crystal	space group	functional	result
UZr3C4	I4/mmm	r2SCAN	ρph(300 K) along the best-conducting direction (r2SCAN) 15.50 μΩ cm
Nb3GeH	P42/mmc	r2SCAN	ρph(300 K) along the best-conducting direction (r2SCAN) 99.97 μΩ cm; maximum-to-minimum directional resistivity ratio from the r²SCAN functional 1.01; r2SCAN electron-phonon resistivity at 77 K in the Ziman approximation 14.19 μΩ cm; phonon-limited temperature coefficient of resistivity α (300 K) 0.368 % per K; Drude momentum relaxation time at T = 300 K calculated with r²SCAN 9.2 fs; plasma energy ħω_p (r2SCAN) 2.30 eV